DFT results

1. La3AgSiS7 (P63, hexagonal), -0.5% biaxial strain in the (0001) plane: DFT (PBE) conduction-band effective mass 1.08 m_e
2. CsPbCl2Br perovskite (P4/mmm, tetragonal): SCAN conduction-band effective mass 0.21 m_e
3. Cd3SeTe2 (Imm2), +0.75% biaxial strain in the (001) plane: DFT (PBEsol) conduction-band effective mass 0.05 m_e
4. chalcopyrite CuAlS2 (I-42d, tetragonal), +4.5% uniaxial strain along [100]: PW91 conduction-band effective mass 0.20 m_e [lab value: unstrained CuAlS2 (I-42d): electron mass = 0.12 m_e (single crystal, exciton reflectivity analysis)]
5. CdSeMoO6, free-standing 2D crystal, -3% biaxial strain in its plane: rSCAN conduction-band effective mass 1.54 m_e
6. LiTlBr2 (P4/mmm, tetragonal): DFT (PBE) conduction-band effective mass 0.37 m_e
7. Be2Zn3Se2Te3 (R3m, rhombohedral): r2SCAN meta-GGA conduction-band effective mass 0.17 m_e
8. ZrCl4 (P2/c, monoclinic), -3% uniaxial strain along [100], other dimensions held: PBE+D3(BJ) (remark: doubtful) conduction-band effective mass 3.06 m_e
9. SbFeO3 (P4mm, tetragonal): PBE+rVV10L+U (remark: not the ground state) conduction-band effective mass 0.34 m_e
10. Hf3ZrS7Se (Cm), +2.4% uniaxial strain along [010], other dimensions held: PBE+D3(BJ) conduction-band effective mass 0.54 m_e
11. MgCdZn3S5 (R3m): rSCAN conduction-band effective mass 0.21 m_e
12. CdHgI4 (P-4m2): PBE+D3 conduction-band effective mass 0.23 m_e